Simulation summary

Within PET-OMat-S (machine-learned potential), cubic intermetallic Ti3Sn [Pm-3m, No. 221] is found to have a B0 of 95 GPa.
Within r2SCAN, tetragonal intermetallic Ti2CoAu [P4/mmm, No. 123] is found to have an average DOS within approximately ±0.2 eV of the Fermi level of 0.973 states/eV per atom, an average electron speed at the Fermi level of 2.849 10⁵ m/s, a spin polarisation of the electronic states near the Fermi level of 25.92 % and a largest single-site spin moment (m_max) of 1.457 Bohr magnetons.
orthorhombic ordered CdSn0.5Ge0.5Bi2 [Ama2, No. 40] was studied in rMS-RPBEl (remark: doubtful: it includes the strain energy of another functional's geometry), where its formation energy per atom equals 0.14 eV per atom.
Within MACE-MPA-0 (machine-learned potential), tetragonal intermetallic RhAu3Cu4 [I4/mmm, No. 139] is found to have a G_Hill of 44.56 GPa, a Hill Young's modulus EH of 120.9 GPa, an elastic stiffness coefficient c11 of 194.1 GPa, an elastic stiffness coefficient c12 of 111.9 GPa, an elastic stiffness coefficient c13 of 127.2 GPa and an elastic stiffness coefficient c33 of 153.0 GPa.
Within LDA, monoclinic Ta2WTe3S3 [Cm, No. 8] is found to have an average DOS within approximately ±0.2 eV of the Fermi level of 0.277 states/eV per atom.
Within r2SCAN, orthorhombic H4Hg2N2BrCl [Pmm2, No. 25] (-2.4% biaxial strain in the (001) plane) is found to have an electron effective mass m* of 0.51 m_e.
Within rVV10, monoclinic aluminum selenide Al2Se5 [C2/m, No. 12] (at 1.5 GPa) is found to have a hole eff. mass (directional harmonic avg.) of 0.812 m_e.
Within r2SCAN, cubic intermetallic Ti6ZnGa [Pm-3, No. 200] (+3% biaxial strain in the (001) plane) is found to have an average DOS within approximately ±0.2 eV of the Fermi level of 0.890 states/eV per atom, an E(ε) − E(0) of 21.17 meV per atom and an average in-plane stress (tensile positive) of 7.044 GPa.